Computed values

With PBEsol, we obtain for AgCo (space group P6̄m2, #187) a density of states within about 0.2 eV of the Fermi energy of 1.166 states/eV per atom, a Fermi-surface average of v_F of 2.939 10⁵ m/s, a spin polarisation near the Fermi level of -74.12 %, a G_H of 54.12 GPa, a Hill Young's modulus E_H of 145.6 GPa and a C11 of 267.1 GPa.